Calculated properties

| crystal | symmetry | case | method | remark | result | measured |
|---|---|---|---|---|---|---|
| Pd2AuAg2In2 | C2/m | - | DFT-PBEsol | - | volume 17.3 Å³ per atom | - |
| Ti₃Nb₃Al₁₀ | Cmmm | neutral Ti_Al (next to 8 Al and 4 Nb), 32-site supercell | rMS-RPBEl | - | density of states within about 0.4 eV of the Fermi level 0.564 states/eV per atom | - |
| Ti₂RhPtCu₂Al₂ | P4̄m2 | - | vdW-DF-cx | - | density of states within about 0.4 eV of the Fermi level 0.554 states/eV per atom | - |
| Cu2VS4 | - | P substituting for S in a sheet, 1 in 16 | DFT-PBEsol | doubtful | work function 5.83 eV | - |
| Pt₃Pd₂ | I4/mmm | (110) facet, 3.9-Å-thick slab | EAM (force field) | - | surface energy 2.17 J/m² | - |
| Y5TeSe5 | C2/m | - | TM | - | density of states within about 0.4 eV of the Fermi level 0.356 states/eV per atom | - |
| NbW₂ | P3̄m1 | (101̄0) facet, 7.8-Å-thick slab | DFT-PBEsol | - | work function 4.36 eV | - |
| YZr2Zn | P4mm | neutral Zn vacancy, 32-atom cell | HSEsol | - | density of states within about 0.4 eV of the Fermi level 0.826 states/eV per atom | - |
| Sc2CoSiGe | C2/m | (010) surface, 5.9 Å film | DFT-PBEsol | - | work function 4.03 eV | - |
| YTlSSe | P63mc | (11-20) surface, 10.1 Å film | DFT-HSE06 | - | surface energy 0.56 J/m² | - |
| Mo₆Ag | Fmmm | - | EAM (force field) | - | lowest optical phonon at the zone centre (negative if imaginary) 52.77 cm⁻¹ | - |
| divanadium trioxide (V₂O₃) | C2/m | (100) facet, 19.9-Å-thick slab | DFT-r2SCAN | - | work function 4.99 eV | V2O3 (R-3c): work function 4.9 eV (photoemission spectroscopy) |
| Na3VBr6 | C2 | - | DFT-r2SCAN | - | net moment 0.20 μB per atom | - |
| cobalt(II) tellurite (CoTeO₃) | Pnma | - | rev-vdW-DF2 | not the ground state; doubtful: it includes the strain energy of another functional's geometry | energy of formation -0.98 eV per atom | - |
| TiZrS₄ | C2/c | - | MACE-MPA-0+D3(BJ) (machine-learned potential) | - | volume 20.8 Å³ per atom | - |
| Ti₂CO | I4₁/amd | (110) facet, 9.0-Å-thick slab | SCAN+rVV10 | doubtful: it includes the strain energy of another functional's geometry | surface energy 3.05 J/m² | - |
| rocksalt radium oxide | - | - | DFT-r2SCAN | - | energy of formation -2.57 eV per atom | - |
| dipalladium silicide (Pd₂Si) | P31m | - | DFT-r2SCAN | - | lattice constant a 6.471 Å; lattice constant c 3.500 Å | - |
| Sr2NiH5 | I4mm | (100) surface, 10.3 Å film | DFT (LDA) | doubtful: it includes the strain energy of another functional's geometry | surface energy 0.82 J/m² | - |
| perovskite lanthanum scandium oxide | - | S_O (4-fold site), 1 of 24 replaced | DFT-PBEsol | - | substitution energy 3.86 eV | - |
| Mo7Ni | Im-3m | neutral Mo vacancy (next to 8 Mo), 32-atom cell | DFT-r2SCAN | - | mean outward shift of the defect site's first shell of neighbours -0.033 Å; largest shift of a host atom 0.040 Å | - |
| IrBiP | P2₁/c | (001) facet, 8.8-Å-thick slab | DFT (LDA) | - | calculated band gap 0.00 eV | - |
| spinel nickel orthogermanate | - | Li_Ni, 1 of 8 replaced | DFT-r2SCAN | - | lattice constant a 8.180 Å; mean distance from the doped site to its 6 nearest neighbours 2.067 Å; change in volume per atom -1.552 % | - |
| KLiCrO₄ | I4̄ | (100) facet, 11.0-Å-thick slab | r²SCAN+rVV10 | - | surface energy 0.22 J/m² | - |
| Ca3Al2O6 | I4/mmm | (101) surface, 7.2 Å film | DFT-r2SCAN | - | calculated band gap 3.47 eV | - |
| TaPd₂ | Immm | Ti_Pd, 1 of 18 replaced | PET-OMat-S (machine-learned potential) | - | substitution energy 1.14 eV | - |
| TeAsCl | P6₃mc | 2D sheet, 2-layer-thick film | mBEEF | - | hole mass (harmonic mean over directions) 0.891 m_e | - |
| Ca₂Ga₃Al | - | (010) surface slab, approximately 9 Å thick, indexed in the unit cell of the ordered structure | DFT-HSE06 | - | calculated band gap 0.00 eV | - |
| CoPtNi₂ | I4/mmm | (100) facet, 5.4-Å-thick slab | DFT-HSE06 | - | spin polarisation near the Fermi level -14.06 %; largest spin moment on one atom 2.390 μB | - |
| Ca3Au4Zn2In2 | P-3m1 | neutral Zn interstitial, 33-atom cell, from the pure elements | DFT-PBEsol | doubtful | defect formation energy 0.13 eV | - |
| chalcopyrite cadmium germanium diarsenide | - | Pd_Ge, 1 of 8 replaced | PBEsol+U | - | calculated gap between filled and empty levels 0.000 eV | - |
| zinc orthogermanate (Zn₂GeO₄) | I4₁/amd | Bi_Ge, 1 of 4 replaced | DFT (LDA) | doubtful | net spin moment of the cell 0.200 μB; largest spin moment on one atom 0.035 μB | - |